DFT results

unsupported 6-cation-layer (010) slab cleaved from ferroelectric o-ZrO2 (Pca21), top and bottom surfaces each with 3 adsorbed H2O per 27 Å² cell, polar direction c by r2SCAN+rVV10 (remark: not checked against measurements) → E − E_ref (ref.: bulk monoclinic P21/c with isolated H2O at 0 K) -115.8 meV per cation, energy of the parent bulk crystal relative to the bulk monoclinic (P21/c) phase 34.8 meV per cation